| formula | case | functional | remark | result |
|---|---|---|---|---|
| vapor-phase conversion of TaCl₅ and Si₂H₆ into TaHCl₄ and SiH₃SiH₂Cl by exchange of ligands | - | transition-state theory with Eckart tunneling on CCSD(T)//ωB97X-D3(BJ) | not checked against measurements; its basis overbinds saddles with such heavy atoms, so the barrier is probably too low | log10 of the rate constant in cm³ molecule⁻¹ s⁻¹ (100 °C, high-pressure limit) -25.3; log10 of the rate constant in cm³ molecule⁻¹ s⁻¹ (200 °C, high-pressure limit) -22.9; log10 of the rate constant in cm³ molecule⁻¹ s⁻¹ (300 °C, high-pressure limit) -21.4; log10 of the rate constant in cm³ molecule⁻¹ s⁻¹ (400 °C, high-pressure limit) -20.3 |
| gas-phase ligand exchange Ru(C2H5)Cp(CO)2 + AlI3 → RuCpI(CO)2 + Al(C2H5)I2 | - | transition-state theory with Eckart tunneling on PBE0-D3(BJ)//ωB97X-D3(BJ) | not checked against measurements | log10 of the rate constant in cm³ molecule⁻¹ s⁻¹ (100 °C, high-pressure limit) -18.4; log10 of the rate constant in cm³ molecule⁻¹ s⁻¹ (200 °C, high-pressure limit) -18.0; log10 of the rate constant in cm³ molecule⁻¹ s⁻¹ (300 °C, high-pressure limit) -17.7; log10 of the rate constant in cm³ molecule⁻¹ s⁻¹ (400 °C, high-pressure limit) -17.5 |
| gas-phase reaction HfCl4 + cyclo[OSiH2OSiH2OSiH2] → Hf(OSiH2OSiH2OSiH2Cl)Cl3 | second reactant: a molecular model of a siloxane ring of three Si; surface modeled: silica | transition-state theory with Eckart tunneling on ωB97M-V//ωB97X-D3(BJ) | not checked against measurements | log10 of the rate constant in cm³ molecule⁻¹ s⁻¹ (100 °C, high-pressure limit) -20.5; log10 of the rate constant in cm³ molecule⁻¹ s⁻¹ (200 °C, high-pressure limit) -19.2; log10 of the rate constant in cm³ molecule⁻¹ s⁻¹ (300 °C, high-pressure limit) -18.3; log10 of the rate constant in cm³ molecule⁻¹ s⁻¹ (400 °C, high-pressure limit) -17.6 |
| gas-phase insertion reaction of SiCl₂ with SiH₂I₂ giving SiHCl₂SiHI₂ | - | transition-state theory with Eckart tunneling on r²SCAN-D4//ωB97X-D3(BJ) | the same calculation in ωB97M-V missed its lab check on rates; may be far slower at low pressure | log10 of the rate constant in cm³ molecule⁻¹ s⁻¹ (100 °C, high-pressure limit) -20.5; log10 of the rate constant in cm³ molecule⁻¹ s⁻¹ (200 °C, high-pressure limit) -19.4; log10 of the rate constant in cm³ molecule⁻¹ s⁻¹ (300 °C, high-pressure limit) -18.6; log10 of the rate constant in cm³ molecule⁻¹ s⁻¹ (400 °C, high-pressure limit) -18.1 |
| the gas-phase abstraction Ru(Me-amd)2(CO)2 + H → Ru(CH3NC(CH3)NCH2)(Me-amd)(CO)2 + H2 | Me-amd: N,N'-dimethylacetamidinate | transition-state theory with Eckart tunneling on ωB97M-V//ωB97X-D3(BJ) | not checked against measurements | log10 of the rate constant in cm³ molecule⁻¹ s⁻¹ (100 °C, high-pressure limit) -12.8; log10 of the rate constant in cm³ molecule⁻¹ s⁻¹ (200 °C, high-pressure limit) -12.4; log10 of the rate constant in cm³ molecule⁻¹ s⁻¹ (300 °C, high-pressure limit) -12.2; log10 of the rate constant in cm³ molecule⁻¹ s⁻¹ (400 °C, high-pressure limit) -11.9 |
| gas-phase reaction Si(CH3)2(N(CH3)2)2 + cyclo[OSiH2OSiH2OSiH2] → Si(CH3)2(N(CH3)2)(OSiH2OSiH2OSiH2N(CH3)2) | second reactant: a molecular model of a siloxane ring of three Si; surface modeled: silica | transition-state theory with Eckart tunneling on r²SCAN-D4//ωB97X-D3(BJ) | not checked against measurements | log10 of the rate constant in cm³ molecule⁻¹ s⁻¹ (100 °C, high-pressure limit) -26.6; log10 of the rate constant in cm³ molecule⁻¹ s⁻¹ (200 °C, high-pressure limit) -24.7; log10 of the rate constant in cm³ molecule⁻¹ s⁻¹ (300 °C, high-pressure limit) -23.4; log10 of the rate constant in cm³ molecule⁻¹ s⁻¹ (400 °C, high-pressure limit) -22.4 |
| gas-phase silyl group transfer between AlH(CH₃)₂ and SiH₂Cl₂ producing Al(SiHCl₂)(CH₃)₂ and H₂ | - | transition-state theory with Eckart tunneling on CCSD(T)//ωB97X-D3(BJ) | not checked against measurements | log10 of the rate constant in cm³ molecule⁻¹ s⁻¹ (100 °C, high-pressure limit) -30.0; log10 of the rate constant in cm³ molecule⁻¹ s⁻¹ (200 °C, high-pressure limit) -26.8; log10 of the rate constant in cm³ molecule⁻¹ s⁻¹ (300 °C, high-pressure limit) -24.6; log10 of the rate constant in cm³ molecule⁻¹ s⁻¹ (400 °C, high-pressure limit) -23.1 |
| vapor-phase conversion of SiH₂Cl₂ and AlI₃ into SiHCl₂I and AlHI₂ by exchange of ligands | - | transition-state theory with Eckart tunneling on ωB97M-V//ωB97X-D3(BJ) | not checked against measurements | log10 of the rate constant in cm³ molecule⁻¹ s⁻¹ (100 °C, high-pressure limit) -26.2; log10 of the rate constant in cm³ molecule⁻¹ s⁻¹ (200 °C, high-pressure limit) -24.0; log10 of the rate constant in cm³ molecule⁻¹ s⁻¹ (300 °C, high-pressure limit) -22.4; log10 of the rate constant in cm³ molecule⁻¹ s⁻¹ (400 °C, high-pressure limit) -21.4 |
| vapor-phase conversion of SiF₄ and Si₂H₆ into SiHF₃ and SiH₃SiH₂F by exchange of ligands | - | transition-state theory with Eckart tunneling on PBE0-D3(BJ)//ωB97X-D3(BJ) | not checked against measurements | log10 of the rate constant in cm³ molecule⁻¹ s⁻¹ (100 °C, high-pressure limit) -36.7; log10 of the rate constant in cm³ molecule⁻¹ s⁻¹ (200 °C, high-pressure limit) -31.8; log10 of the rate constant in cm³ molecule⁻¹ s⁻¹ (300 °C, high-pressure limit) -28.6; log10 of the rate constant in cm³ molecule⁻¹ s⁻¹ (400 °C, high-pressure limit) -26.3 |
| gas-phase reaction H2O + Si(OCH3)(OSiH3)3 → CH3OH + Si(OH)(OSiH3)3 | second reactant: a molecular model of a methoxy group; surface modeled: silica | transition-state theory with Eckart tunneling on r²SCAN-D4//ωB97X-D3(BJ) | not checked against measurements | log10 of the rate constant in cm³ molecule⁻¹ s⁻¹ (100 °C, high-pressure limit) -26.4; log10 of the rate constant in cm³ molecule⁻¹ s⁻¹ (200 °C, high-pressure limit) -24.0; log10 of the rate constant in cm³ molecule⁻¹ s⁻¹ (300 °C, high-pressure limit) -22.4; log10 of the rate constant in cm³ molecule⁻¹ s⁻¹ (400 °C, high-pressure limit) -21.2 |
| gas-phase reaction Al(CH3CH(CH3)O)(CH3)2 + Si(OH)2(OSiH3)2 → Al(OSi(OH)(OSiH3)2)(CH3CH(CH3)O)(CH3) + CH4 | second reactant: a molecular model of a geminal silanol; surface modeled: silica | transition-state theory with Eckart tunneling on PBE0-D3(BJ)//ωB97X-D3(BJ) | not checked against measurements; overstated, as the saddle lies below the reactants | log10 of the rate constant in cm³ molecule⁻¹ s⁻¹ (100 °C, high-pressure limit) -11.9; log10 of the rate constant in cm³ molecule⁻¹ s⁻¹ (200 °C, high-pressure limit) -13.3; log10 of the rate constant in cm³ molecule⁻¹ s⁻¹ (300 °C, high-pressure limit) -14.1; log10 of the rate constant in cm³ molecule⁻¹ s⁻¹ (400 °C, high-pressure limit) -14.7 |
| gas-phase oxidative addition of HCl to Co(CO)₂(NO) to form CoHCl(CO)₂(NO) | - | transition-state theory with Eckart tunneling on r²SCAN-D4//ωB97X-D3(BJ) | the same calculation in ωB97M-V missed its lab check on rates; spin-contaminated; may be far slower at low pressure | log10 of the rate constant in cm³ molecule⁻¹ s⁻¹ (100 °C, high-pressure limit) -11.1; log10 of the rate constant in cm³ molecule⁻¹ s⁻¹ (200 °C, high-pressure limit) -11.5; log10 of the rate constant in cm³ molecule⁻¹ s⁻¹ (300 °C, high-pressure limit) -11.8; log10 of the rate constant in cm³ molecule⁻¹ s⁻¹ (400 °C, high-pressure limit) -11.9 |
| gas-phase oxidative addition IrCp(CO) + CH3OH → IrH(CH3O)Cp(CO) | - | transition-state theory with Eckart tunneling on r²SCAN-D4//ωB97X-D3(BJ) | the same calculation in ωB97M-V missed its lab check on rates; needs a change of spin, so may be far slower; overstated, as the saddle lies below the reactants; may be far slower at low pressure; a path in another spin may be far faster; strong spin-orbit coupling is left out | log10 of the rate constant in cm³ molecule⁻¹ s⁻¹ (100 °C, singlet path, high-pressure limit) -9.5; log10 of the rate constant in cm³ molecule⁻¹ s⁻¹ (200 °C, singlet path, high-pressure limit) -10.1; log10 of the rate constant in cm³ molecule⁻¹ s⁻¹ (300 °C, singlet path, high-pressure limit) -10.9; log10 of the rate constant in cm³ molecule⁻¹ s⁻¹ (400 °C, singlet path, high-pressure limit) -11.5 |
| gas-phase oxygen atom transfer (OAT) reaction of MoOCl₃ with CO forming MoCl₃ and CO₂ | - | transition-state theory with Eckart tunneling on PW6B95-D3(BJ)//ωB97X-D3(BJ) | the same calculation in ωB97M-V missed its lab check on rates; needs a change of spin, so may be far slower | log10 of the rate constant in cm³ molecule⁻¹ s⁻¹ (100 °C, doublet path, high-pressure limit) -32.2; log10 of the rate constant in cm³ molecule⁻¹ s⁻¹ (200 °C, doublet path, high-pressure limit) -28.4; log10 of the rate constant in cm³ molecule⁻¹ s⁻¹ (300 °C, doublet path, high-pressure limit) -25.9; log10 of the rate constant in cm³ molecule⁻¹ s⁻¹ (400 °C, doublet path, high-pressure limit) -24.2 |
| gas-phase insertion reaction of SiCl₂ with SiF₄ giving SiCl₂FSiF₃ | - | transition-state theory with Eckart tunneling on ωB97M-V//ωB97X-D3(BJ) | this method missed its lab check on rates; may be far slower at low pressure | log10 of the rate constant in cm³ molecule⁻¹ s⁻¹ (100 °C, high-pressure limit) -25.0; log10 of the rate constant in cm³ molecule⁻¹ s⁻¹ (200 °C, high-pressure limit) -22.7; log10 of the rate constant in cm³ molecule⁻¹ s⁻¹ (300 °C, high-pressure limit) -21.1; log10 of the rate constant in cm³ molecule⁻¹ s⁻¹ (400 °C, high-pressure limit) -20.0 |
| gas-phase oxidative addition of H₂ to RhCl₃ to form RhH₂Cl₃ | - | transition-state theory with Eckart tunneling on r²SCAN-D4//ωB97X-D3(BJ) | the same calculation in ωB97M-V missed its lab check on rates; a ground state's spin is unsure; one step's saddle wasn't found in DFT; a far lower saddle may exist; may be far slower at low pressure; another path may be far faster | log10 of the rate constant in cm³ molecule⁻¹ s⁻¹ (100 °C, high-pressure limit) -11.7; log10 of the rate constant in cm³ molecule⁻¹ s⁻¹ (200 °C, high-pressure limit) -11.7; log10 of the rate constant in cm³ molecule⁻¹ s⁻¹ (300 °C, high-pressure limit) -11.7; log10 of the rate constant in cm³ molecule⁻¹ s⁻¹ (400 °C, high-pressure limit) -11.7 |